Calculated properties

According to r2SCAN, HfRhZnAl (space group F-43m) has an absorptive part of the interband relative permittivity at 3 eV of 19 and an absorptive part of the interband relative permittivity at 5 eV of 17. At the r2SCAN level, Sc6RuAs2 (space group P-62m) shows an absorptive part of the interband relative permittivity at 3 eV of 14 and an absorptive part of the interband relative permittivity at 5 eV of 7.7. According to r2SCAN, ordered PdSn0.5Ge0.5 (space group P21/m) has an absorptive part of the interband relative permittivity at 3 eV of 14 and an absorptive part of the interband relative permittivity at 5 eV of 8.2. According to r2SCAN, Er4PdGa12 (space group Im-3m) has an absorptive part of the interband relative permittivity at 3 eV of 17 and an absorptive part of the interband relative permittivity at 5 eV of 8.0. According to r2SCAN, Ag2Zn5Al (space group Pbam) has an absorptive part of the interband relative permittivity at 0.5 eV of 113, an absorptive part of the interband relative permittivity at 0.75 eV of 57, an absorptive part of the interband relative permittivity at 1 eV of 46, an absorptive part of the interband relative permittivity at 1.25 eV of 32, an absorptive part of the interband relative permittivity at 1.5 eV of 23 and an absorptive part of the interband relative permittivity at 2 eV of 13. At the r2SCAN level, Zr5Cu4Zn (space group P4/mmm) shows an absorptive part of the interband relative permittivity at 3 eV of 11 and an absorptive part of the interband relative permittivity at 5 eV of 9.2. According to r2SCAN+rVV10, YScSb2 (space group R-3m) has an absorptive part of the interband relative permittivity at 0.5 eV of 3.8, an absorptive part of the interband relative permittivity at 0.75 eV of 1.1, an absorptive part of the interband relative permittivity at 1 eV of 12, an absorptive part of the interband relative permittivity at 1.25 eV of 16, an absorptive part of the interband relative permittivity at 1.5 eV of 16 and an absorptive part of the interband relative permittivity at 2 eV of 14. At the r2SCAN level, Ba2Cu4SnSb3 (space group P-4m2) shows an absorptive part of the interband relative permittivity at 0.5 eV of 100, an absorptive part of the interband relative permittivity at 0.75 eV of 31, an absorptive part of the interband relative permittivity at 1 eV of 16, an absorptive part of the interband relative permittivity at 1.25 eV of 8.2, an absorptive part of the interband relative permittivity at 1.5 eV of 7.0 and an absorptive part of the interband relative permittivity at 2 eV of 8.2. At the r2SCAN level, Sr2Ir2Al (space group C2/c) shows an absorptive part of the interband relative permittivity at 3 eV of 12 and an absorptive part of the interband relative permittivity at 5 eV of 5.1. At the r2SCAN level, RuPtGa2 (space group P4/mmm) shows an absorptive part of the interband relative permittivity at 3 eV of 15 and an absorptive part of the interband relative permittivity at 5 eV of 9.1. According to r2SCAN, Rh6In3Sn2B2 (space group P-62m) has an absorptive part of the interband relative permittivity at 0.5 eV of 52, an absorptive part of the interband relative permittivity at 0.75 eV of 53, an absorptive part of the interband relative permittivity at 1 eV of 39, an absorptive part of the interband relative permittivity at 1.25 eV of 23, an absorptive part of the interband relative permittivity at 1.5 eV of 21 and an absorptive part of the interband relative permittivity at 2 eV of 15. According to r2SCAN, Mg5AgIn2Ga2 (space group P4/mbm) has an absorptive part of the interband relative permittivity at 3 eV of 9.5 and an absorptive part of the interband relative permittivity at 5 eV of 1.8. According to r2SCAN, CaCu2Ge (space group P63/mmc) has an absorptive part of the interband relative permittivity at 3 eV of 9.6 and an absorptive part of the interband relative permittivity at 5 eV of 5.5. According to r2SCAN, Y2Ir12Si7 (space group P-3) has an absorptive part of the interband relative permittivity at 3 eV of 17 and an absorptive part of the interband relative permittivity at 5 eV of 9.1. According to r2SCAN, TiGaSb (space group P4/nmm) has an absorptive part of the interband relative permittivity at 3 eV of 23 and an absorptive part of the interband relative permittivity at 5 eV of 12. At the r2SCAN level, YCu4Ag (space group F-43m) shows an absorptive part of the interband relative permittivity at 0.5 eV of 143, an absorptive part of the interband relative permittivity at 0.75 eV of 53, an absorptive part of the interband relative permittivity at 1 eV of 16, an absorptive part of the interband relative permittivity at 1.25 eV of 9.4, an absorptive part of the interband relative permittivity at 1.5 eV of 11 and an absorptive part of the interband relative permittivity at 2 eV of 21. According to r2SCAN+rVV10, RuSe (space group P4/nmm) has an absorptive part of the interband relative permittivity at 3 eV of 18 and an absorptive part of the interband relative permittivity at 5 eV of 2.7. According to r2SCAN, ordered Hf3In0.8Al0.2 (space group P4/mmm) has an absorptive part of the interband relative permittivity at 0.5 eV of 57, an absorptive part of the interband relative permittivity at 0.75 eV of 56, an absorptive part of the interband relative permittivity at 1 eV of 56, an absorptive part of the interband relative permittivity at 1.25 eV of 43, an absorptive part of the interband relative permittivity at 1.5 eV of 31 and an absorptive part of the interband relative permittivity at 2 eV of 22. At the r2SCAN level, TaW4Ir5 (space group P4/mmm) shows an absorptive part of the interband relative permittivity at 0.5 eV of 18, an absorptive part of the interband relative permittivity at 0.75 eV of 15, an absorptive part of the interband relative permittivity at 1 eV of 16, an absorptive part of the interband relative permittivity at 1.25 eV of 19, an absorptive part of the interband relative permittivity at 1.5 eV of 22 and an absorptive part of the interband relative permittivity at 2 eV of 28. According to r2SCAN, ordered ZnIn0.5Al0.5 (space group R-3m) has an absorptive part of the interband relative permittivity at 0.5 eV of 135, an absorptive part of the interband relative permittivity at 0.75 eV of 74, an absorptive part of the interband relative permittivity at 1 eV of 33, an absorptive part of the interband relative permittivity at 1.25 eV of 27, an absorptive part of the interband relative permittivity at 1.5 eV of 29 and an absorptive part of the interband relative permittivity at 2 eV of 40. At the r2SCAN level, Co2N (space group Pnnm) shows an absorptive part of the interband relative permittivity at 3 eV of 12 and an absorptive part of the interband relative permittivity at 5 eV of 8.7. At the r2SCAN level, ZrPtAgIn (space group F-43m) shows an absorptive part of the interband relative permittivity at 0.5 eV of 0.08, an absorptive part of the interband relative permittivity at 0.75 eV of 0.66, an absorptive part of the interband relative permittivity at 1 eV of 19, an absorptive part of the interband relative permittivity at 1.25 eV of 43, an absorptive part of the interband relative permittivity at 1.5 eV of 33 and an absorptive part of the interband relative permittivity at 2 eV of 16. At the r2SCAN level, Ca3ZrRh4 (space group P4/mmm) shows an absorptive part of the interband relative permittivity at 0.5 eV of 84, an absorptive part of the interband relative permittivity at 0.75 eV of 50, an absorptive part of the interband relative permittivity at 1 eV of 33, an absorptive part of the interband relative permittivity at 1.25 eV of 19, an absorptive part of the interband relative permittivity at 1.5 eV of 15 and an absorptive part of the interband relative permittivity at 2 eV of 10. At the r2SCAN level, Pd3Pt2Cu6 (space group R-3m) shows an absorptive part of the interband relative permittivity at 3 eV of 9.7 and an absorptive part of the interband relative permittivity at 5 eV of 5.1.